Computed values

Task: estimate the LDA result for NaCl-type holmium arsenide (remark: not the ground state).
Answer: net magnetic moment 1.98 μB/atom

Q: What does PBEsol give for hexagonal Mn1 S8 Ta4 (#194) (applied [1-100]–[11-20] shear of +4.5%) (remark: not the ground state)?
A: The net magnetic moment is 0.26 μB/atom.

Task: estimate the PBE result for orthorhombic Co1 La1 Zn1 (#62).
Answer: net magnetic moment 0.00 μB/atom

Task: estimate the WC result for Sb2RuFeO6 (R3).
Answer: net magnetic moment 0.37 μB/atom